First-principles data

formula  system  theory  remark  harmonic ΔG_ads at 200 °C, 10 Pa [eV]  harmonic ΔG_ads at 300 °C, 10 Pa [eV]  harmonic ΔG_ads at 400 °C, 10 Pa [eV]
HI adsorbed on Al/Ir-terminated IrAl(110)  -  rev-vdW-DF2  this method missed its lab check on binding energies  0.46  0.68  0.89
AlCl2I adsorbed on Al/Co-terminated CoAl(110)  -  RPBE//rev-vdW-DF2  the same calculation in rev-vdW-DF2 missed its lab check on binding energies; a pose with a barely broken bond is lower; some starts fell apart, so it may be short-lived  -0.07  0.18  0.44
Co(Me-amd)2 adsorbed on Co(0001)  Me-amd: N,N'-dimethylacetamidinate  optB88-vdW//rev-vdW-DF2  the same calculation in rev-vdW-DF2 missed its lab check on binding energies  -1.37  -0.94  -0.52
MoOF2 adsorbed on Mo(110)  -  RPBE//rev-vdW-DF2  the same calculation in rev-vdW-DF2 missed its lab check on binding energies; some starts fell apart, so it may be short-lived  -1.66  -1.37  -1.08
adsorbed CH₃NH₂ on Ni–Si-terminated NiSi(010) (lattice constants ordered b < a < c)  -  rev-vdW-DF2  this method missed its lab check on binding energies  -0.15  0.10  0.35
CH3OH adsorbed on Ni-terminated δ-Ni2Si(100) (axes b < a < c)  -  optB88-vdW//rev-vdW-DF2  the same calculation in rev-vdW-DF2 missed its lab check on binding energies  0.33  0.56  0.79
HCHO adsorbed on Si-terminated hexagonal MoSi2(10-11)  -  RPBE//rev-vdW-DF2  the same calculation in rev-vdW-DF2 missed its lab check on binding energies  -0.03  0.23  0.49
C2H2 adsorbed on Rh(111)  -  RPBE//rev-vdW-DF2  the same calculation in rev-vdW-DF2 missed its lab check on binding energies  -0.86  -0.61  -0.35
SiCl₂ on Si-terminated Mo₃Si(110)  -  rev-vdW-DF2  this method missed its lab check on binding energies  -1.05  -0.79  -0.53
NbF4 adsorbed on Si-terminated NbSi2(10-12)  -  RPBE//rev-vdW-DF2  the same calculation in rev-vdW-DF2 missed its lab check on binding energies; some starts fell apart, so it may be short-lived  0.10  0.37  0.64
SiI3OC(CH3)(CHC(CH3)(O)) adsorbed on Ru/Si-terminated CsCl-type RuSi(110)  -  rev-vdW-DF2  this method missed its lab check on binding energies; a lower, chelated state may have been missed  -0.11  0.22  0.55
CO on the Sc/Si-terminated ScSi(010) surface (c < a < b setting)  -  rev-vdW-DF2  this method missed its lab check on binding energies; the program warned about an electronic state  -0.49  -0.25  -0.01
Ir(MeCp)(cod) adsorbed on Ir(211)  cod: 1,5-cyclooctadiene  optB88-vdW//rev-vdW-DF2  the same calculation in rev-vdW-DF2 missed its lab check on binding energies  -2.76  -2.43  -2.11
SiH₃N(C(CH₃)(NCH(CH₃)₂))(CH(CH₃)₂)* on Co/Si-terminated CoSi(100)  -  optB88-vdW//rev-vdW-DF2  the same calculation in rev-vdW-DF2 missed its lab check on binding energies; some starts fell apart, so it may be short-lived  -0.92  -0.59  -0.27
CH3CH2NHCH3 adsorbed on Ni(111)  -  rev-vdW-DF2  this method missed its lab check on binding energies  0.12  0.39  0.65
Al(CH₃CH(CH₂)CH₃)I2/Al₃Sc(111) (Al/Sc-terminated)  -  RPBE//rev-vdW-DF2  the same calculation in rev-vdW-DF2 missed its lab check on binding energies; some starts fell apart, so it may be short-lived  0.45  0.74  1.02
AlF adsorbate on the Al/Ni-terminated NiAl(110) facet  -  rev-vdW-DF2  this method missed its lab check on binding energies  -1.00  -0.77  -0.54
HCN adsorbed on Ru(10-11)  -  optB88-vdW//rev-vdW-DF2  the same calculation in rev-vdW-DF2 missed its lab check on binding energies  -1.07  -0.81  -0.56
Pt(acac)2* on the Pt(111) surface  acac: acetylacetonate  r2SCAN+rVV10//rev-vdW-DF2  the same calculation in rev-vdW-DF2 missed its lab check on binding energies  -1.58  -1.25  -0.91
AlH(CH₃)Cl adsorbate on the Al/Rh-terminated RhAl(110) facet  -  optB88-vdW//rev-vdW-DF2  the same calculation in rev-vdW-DF2 missed its lab check on binding energies  -1.25  -0.99  -0.73
SiH3Cl adsorbed on Si/Ti-terminated C54-TiSi2(131) (axes a < b < c)  -  r2SCAN+rVV10//rev-vdW-DF2  the same calculation in rev-vdW-DF2 missed its lab check on binding energies; some starts fell apart, so it may be short-lived  -0.41  -0.17  0.08
Ta(CH₃O)₅ on Si-terminated TaSi₂(101̄2)  -  rev-vdW-DF2  this method missed its lab check on binding energies  0.03  0.38  0.73
CH2NH adsorbed on Si-terminated tetragonal WSi2(112)  -  optB88-vdW//rev-vdW-DF2  the same calculation in rev-vdW-DF2 missed its lab check on binding energies  -0.50  -0.24  0.03
C₂H₂ on Al-terminated Al₃Ti(110)  -  r2SCAN+rVV10//rev-vdW-DF2  the same calculation in rev-vdW-DF2 missed its lab check on binding energies  -1.16  -0.90  -0.65
Al(CH3)3 adsorbed on Al-terminated RuAl(100)  -  optB88-vdW//rev-vdW-DF2  the same calculation in rev-vdW-DF2 missed its lab check on binding energies  -0.01  0.29  0.58
HCHO adsorbed on Co/Si-terminated CoSi2(110)  -  optB88-vdW//rev-vdW-DF2  the same calculation in rev-vdW-DF2 missed its lab check on binding energies  -0.71  -0.45  -0.20
TaI₃ on N-terminated ε-TaN(101̄1)  -  RPBE//rev-vdW-DF2  the same calculation in rev-vdW-DF2 missed its lab check on binding energies; some starts fell apart, so it may be short-lived  -3.11  -2.80  -2.50
CH₂CHOH* on W(110)  -  optB88-vdW//rev-vdW-DF2  the same calculation in rev-vdW-DF2 missed its lab check on binding energies  -0.55  -0.27  0.01
CH3NC(CH3)NCH2 adsorbed on Al-terminated θ-CuAl2(001)  -  optB88-vdW//rev-vdW-DF2  the same calculation in rev-vdW-DF2 missed its lab check on binding energies  -2.05  -1.75  -1.45
AlH2(dmap) adsorbed on Cu(111)  dmap: 1-dimethylamino-2-propoxide  rev-vdW-DF2  this method missed its lab check on binding energies; some starts fell apart, so it may be short-lived  -0.29  -0.01  0.26
SiH₃CH₃ on Si-terminated MnP-type RhSi(011), axes b < a < c  -  r2SCAN+rVV10//rev-vdW-DF2  the same calculation in rev-vdW-DF2 missed its lab check on binding energies  0.54  0.77  0.99
ZrCl3 adsorbed on Si-terminated ZrSi2(021) (axes c < a < b)  -  RPBE//rev-vdW-DF2  the same calculation in rev-vdW-DF2 missed its lab check on binding energies  -0.66  -0.39  -0.11